DFT results

Calculations on melt-quenched amorphous Si$_{0.55}$K$_{0.3}$P$_{0.15}$O$_{1.625}$ with r2SCAN+rVV10 (remark: a learned potential made the glass) yield a 300 K min. thermal conductivity (Cahill-Pohl) of 0.79 W/(m K), a high-temperature k$_{min}$ from the Cahill model of 0.85 W/(m K), a longitudinal acoustic velocity of 4.43 km/s and a S-wave velocity of 2.55 km/s.

Calculations on melt-quenched amorphous Zn$_{0.67}$Sn$_{0.33}$O$_{1.33}$ with r2SCAN+rVV10 (remark: a learned potential made the glass) yield a 300 K min. thermal conductivity (Cahill-Pohl) of 0.98 W/(m K), a high-temperature k$_{min}$ from the Cahill model of 1.1 W/(m K), a longitudinal acoustic velocity of 5.27 km/s and a S-wave velocity of 2.67 km/s.

With r2SCAN+rVV10, we obtain for melt-quenched amorphous As$_{33}$Sb$_{32}$Te$_{35}$ (remark: a learned potential made the glass; its conductivities tend to be high) a 300 K min. thermal conductivity (Cahill-Pohl) of 0.27 W/(m K), a high-temperature k$_{min}$ from the Cahill model of 0.28 W/(m K), a longitudinal acoustic velocity of 2.38 km/s and a S-wave velocity of 1.29 km/s.

Calculations on melt-quenched amorphous Si–C–N–H (17 at.% Si, 64 at.% C, 5 at.% N and 14 at.% H, mass density 2.744 g cm⁻³) with r2SCAN+rVV10 (remark: a learned potential made the glass; the glass is under strong stress) yield a 300 K min. thermal conductivity (Cahill-Pohl) of 1.8 W/(m K), a high-temperature k$_{min}$ from the Cahill model of 3.5 W/(m K), a longitudinal acoustic velocity of 11.7 km/s and a S-wave velocity of 6.69 km/s.

With r2SCAN+rVV10, we obtain for melt-quenched amorphous Ge$_{40}$Se$_{23}$Te$_{37}$ (remark: a learned potential made the glass; its conductivities tend to be high) a 300 K min. thermal conductivity (Cahill-Pohl) of 0.29 W/(m K), a high-temperature k$_{min}$ from the Cahill model of 0.29 W/(m K), a longitudinal acoustic velocity of 2.46 km/s and a S-wave velocity of 1.35 km/s.

Calculations on melt-quenched amorphous Ga$_{0.61}$Si$_{0.24}$In$_{0.08}$Zn$_{0.07}$O$_{1.585}$ with r2SCAN+rVV10 (remark: a learned potential made the glass) yield a 300 K min. thermal conductivity (Cahill-Pohl) of 0.99 W/(m K), a high-temperature k$_{min}$ from the Cahill model of 1.1 W/(m K), a longitudinal acoustic velocity of 5.29 km/s and a S-wave velocity of 2.84 km/s.

With r2SCAN+rVV10, we obtain for melt-quenched amorphous Ti$_{0.6}$Al$_{0.4}$O$_{1.8}$ (remark: a learned potential made the glass) a 300 K min. thermal conductivity (Cahill-Pohl) of 1.3 W/(m K), a high-temperature k$_{min}$ from the Cahill model of 1.6 W/(m K), a longitudinal acoustic velocity of 7.05 km/s and a S-wave velocity of 3.74 km/s.

Calculations on melt-quenched amorphous La$_{0.54}$Al$_{0.46}$O$_{1.5}$ with r2SCAN+rVV10 (remark: a learned potential made the glass) yield a 300 K min. thermal conductivity (Cahill-Pohl) of 0.87 W/(m K), a high-temperature k$_{min}$ from the Cahill model of 0.96 W/(m K), a longitudinal acoustic velocity of 5.06 km/s and a S-wave velocity of 2.61 km/s.

With r2SCAN+rVV10, we obtain for melt-quenched amorphous SiAlO$_x$N$_y$ (Si:Al = 65:35, O:N = 47:53) (remark: a learned potential made the glass) a 300 K min. thermal conductivity (Cahill-Pohl) of 1.4 W/(m K), a high-temperature k$_{min}$ from the Cahill model of 2.0 W/(m K), a longitudinal acoustic velocity of 8.49 km/s and a S-wave velocity of 4.83 km/s.

With r2SCAN+rVV10, we obtain for melt-quenched amorphous Zn$_{0.3}$Sn$_{0.28}$In$_{0.24}$Ga$_{0.18}$O$_{1.49}$ (remark: a learned potential made the glass) a 300 K min. thermal conductivity (Cahill-Pohl) of 0.95 W/(m K), a high-temperature k$_{min}$ from the Cahill model of 1.1 W/(m K), a longitudinal acoustic velocity of 5.09 km/s and a S-wave velocity of 2.56 km/s.

With r2SCAN+rVV10, we obtain for melt-quenched amorphous Hf$_{0.42}$Si$_{0.24}$Zr$_{0.23}$Al$_{0.11}$O$_{1.945}$ (remark: a learned potential made the glass) a 300 K min. thermal conductivity (Cahill-Pohl) of 0.98 W/(m K), a high-temperature k$_{min}$ from the Cahill model of 1.1 W/(m K), a longitudinal acoustic velocity of 5.20 km/s and a S-wave velocity of 2.77 km/s.

With r2SCAN+rVV10, we obtain for melt-quenched amorphous Sn$_{0.58}$In$_{0.42}$O$_{1.79}$ (remark: a learned potential made the glass) a 300 K min. thermal conductivity (Cahill-Pohl) of 0.92 W/(m K), a high-temperature k$_{min}$ from the Cahill model of 1.0 W/(m K), a longitudinal acoustic velocity of 5.06 km/s and a S-wave velocity of 2.58 km/s.

Calculations on melt-quenched amorphous Zn$_{0.69}$In$_{0.31}$O$_{1.15}$ with r2SCAN+rVV10 (remark: a learned potential made the glass) yield a 300 K min. thermal conductivity (Cahill-Pohl) of 0.92 W/(m K), a high-temperature k$_{min}$ from the Cahill model of 1.0 W/(m K), a longitudinal acoustic velocity of 5.09 km/s and a S-wave velocity of 2.43 km/s.

With r2SCAN+rVV10, we obtain for melt-quenched amorphous Ge$_{23}$S$_{24}$Sb$_6$Se$_{47}$ (remark: a learned potential made the glass; its conductivities tend to be high) a 300 K min. thermal conductivity (Cahill-Pohl) of 0.25 W/(m K), a high-temperature k$_{min}$ from the Cahill model of 0.25 W/(m K), a longitudinal acoustic velocity of 2.09 km/s and a S-wave velocity of 1.14 km/s.

Calculations on melt-quenched amorphous Si–C–N–H (35 at.% Si, 11 at.% C, 33 at.% N and 21 at.% H, mass density 2.658 g cm⁻³) with r2SCAN+rVV10 (remark: a learned potential made the glass) yield a 300 K min. thermal conductivity (Cahill-Pohl) of 1.6 W/(m K), a high-temperature k$_{min}$ from the Cahill model of 2.5 W/(m K), a longitudinal acoustic velocity of 9.46 km/s and a S-wave velocity of 5.61 km/s.

With r2SCAN+rVV10, we obtain for melt-quenched amorphous Al$_{0.39}$Si$_{0.31}$Hf$_{0.21}$Zr$_{0.09}$O$_{1.805}$ (remark: a learned potential made the glass) a 300 K min. thermal conductivity (Cahill-Pohl) of 1.1 W/(m K), a high-temperature k$_{min}$ from the Cahill model of 1.3 W/(m K), a longitudinal acoustic velocity of 5.74 km/s and a S-wave velocity of 3.20 km/s.